First-principles data

Compound & Space group & Case & Method & Remark & Heat of formation [eV per atom] \\
\hline
K$_{4}$NaAgCl$_{6}$ & Cmmm & - & PBE & - & -1.67 \\
Ba$_{2}$Pb$_{2}$ZrNb$_{3}$O$_{12}$ & I4mm & - & MACE-MPA-0 (machine-learned potential) & - & -2.60 \\
monoclinic WMo₂ReS₈ & Pm, #6 & 2D slab, number of layers: 1 & PBEsol & doubtful: it includes the strain energy of another functional's geometry & -0.81 \\
B$_{4}$PN$_{3}$ & P-43m & - & PET-MAD-S 1.6 (machine-learned potential) & - & -0.61 \\
Hf2TiSnO8 & Immm & - & PBEsol & - & -2.93 \\
BaSrTi2O6 & I4mm & - & PBEsol & doubtful: it includes the strain energy of another functional's geometry & -3.20 \\
D023-ZrGa$_{3}$ & I4/mmm & - & r²SCAN & doubtful: it includes the strain energy of another functional's geometry & -0.52 \\
SnGeSe$_{2}$ & Pmc2$_{1}$ & two-dimensional crystal, layer count 1 & rVV10 & - & -0.20 \\
Zn5S3SeTe & Imm2 & - & PET-OMAD-S+D3(BJ) (machine-learned potential) & - & -0.68 \\
Hf$_{3}$ZrSi$_{4}$S$_{4}$ & I4mm & - & PET-MAD-S 1.6+D3(BJ) (machine-learned potential) & - & -1.39 \\
Ti$_{3}$MoW$_{2}$Se$_{12}$ & P-62m & - & LDA & doubtful: it includes the strain energy of another functional's geometry & -0.81 \\
WGeSi & Fmm2 & - & PBE & - & -0.11 \\
BeGa$_{2}$O$_{4}$ & P2$_{1}$/m & - & MACE-MPA-0 (machine-learned potential) & - & -2.24 \\
Ba$_{4}$CdSnAs$_{4}$ & Cm & - & r²SCAN+rVV10 & doubtful: it includes the strain energy of another functional's geometry & -1.05 \\
Si3GeAs4O2 & P1 & - & PBE & doubtful: it includes the strain energy of another functional's geometry & -0.57 \\
ordered Al₀.₂₅In₀.₂₅Ga₀.₅Sb₀.₂₅As₀.₇₅ & Pm, #6 & - & revPBE+D3(BJ) & - & -0.18 \\